First-principles data

| compound | space group | system | functional | remark | E_surf [J/m²] |
|---|---|---|---|---|---|
| tetragonal CaLaZn(100) surface | I4mm, No. 107 | slab thickness = 3.6 Å | r2SCAN | - | 0.91 |
| hexagonal ReO3 (rhenium(VI) oxide) | P6/mmm, No. 191 | (10-10) facet, slab thickness = 12.3 Å | HSE06 | doubtful: it includes the strain energy of another functional's geometry | 1.07 |
| tetragonal NiAl5(110) surface | P4/mmm, No. 123 | slab thickness = 3.9 Å | HSE06 | doubtful: it includes the strain energy of another functional's geometry | 1.29 |
| tetragonal YbCu2Si2(100) surface | I4/mmm, No. 139 | slab thickness = 7.8 Å | r2SCAN | doubtful | 1.61 |
| orthorhombic CrIr(100) surface | Cmmm, No. 65 | slab thickness = 8.6 Å | SevenNet-l3i5 (machine-learned potential) | - | 3.12 |
| orthorhombic La2Ir2Cu(100) surface | Immm, No. 71 | slab thickness = 8.6 Å | PBEsol | - | 1.25 |
| orthorhombic InAlAsSb(100) surface | Pmmn, No. 59 | slab thickness = 7.5 Å | GAM | doubtful: it includes the strain energy of another functional's geometry | 0.15 |
| trigonal V2W(10-10) surface | P-3m1, No. 164 | slab thickness = 7.3 Å | PBEsol | - | 3.18 |
| hexagonal Ca3WN3(0001) surface | P6_3/m, No. 176 | slab thickness = 5.0 Å | PBEsol | doubtful: the reference from which the result counts may be unsound | 0.71 |
| orthorhombic ScAlGe(100) surface | Cmcm, No. 63 | slab thickness = 3.9 Å | r2SCAN | - | 1.34 |
| tetragonal Mg8La(110) surface | I4/mmm, No. 139 | slab thickness = 20.3 Å | SevenNet-0 (machine-learned potential) | - | 0.56 |
| orthorhombic InGeI3(110) surface | Cmcm, No. 63 | slab thickness = 4.1 Å | vdW-DF3-opt1 | doubtful: it includes the strain energy of another functional's geometry | 0.34 |
| monoclinic YSeO3F(001) surface | P2_1/c, No. 14 | slab thickness = 7.0 Å | r2SCAN | - | 0.56 |
| rhombohedral Sc4Ir2Rh(0001) surface | R-3m, No. 166 | slab thickness = 14.6 Å | r2SCAN+rVV10 | - | 1.35 |
| orthorhombic SnSi3CGe3(010) surface | Amm2, No. 38 | slab thickness = 12.3 Å | HSE06 | doubtful: it includes the strain energy of another functional's geometry | 0.46 |
| CsYMnBr6 | P312 | (11-20) surface, 3.5 Å film | HSE06 | - | 0.13 |
| trigonal ZnBi2O6(10-10) surface | P-31m, No. 162 | slab thickness = 9.5 Å | HSE06 | - | 1.39 |
| cubic YPo(10-10) surface | Fm-3m, No. 225 | slab thickness = 6.3 Å | HSE06 | doubtful: it includes the strain energy of another functional's geometry | 0.63 |
| orthorhombic SrPd2Sb(100) surface | Pnma, No. 62 | slab thickness = 11.6 Å | PET-MAD-S 1.6 (machine-learned potential) | - | 0.98 |
| orthorhombic Cs3AgF4(100) surface | Immm, No. 71 | slab thickness = 10.1 Å | WC | doubtful: it includes the strain energy of another functional's geometry | 0.26 |
| monoclinic FeCoPt2(010) surface | Cm, No. 8 | slab thickness = 5.4 Å | r2SCAN | doubtful: it includes the strain energy of another functional's geometry | 2.07 |
| tetragonal ScPd4As2(001) surface | P4_2/mnm, No. 136 | slab thickness = 6.0 Å | PET-OMAD-S (machine-learned potential) | - | 1.31 |
| MgLa2 | Cmcm | (001) surface, 5.7 Å film | HSE12s | doubtful: it includes the strain energy of another functional's geometry | 0.73 |
| rhombohedral TaW2Mo2(10-11) surface | R-3m, No. 166 | slab thickness = 11.2 Å | PET-OMat-S (machine-learned potential) | - | 3.45 |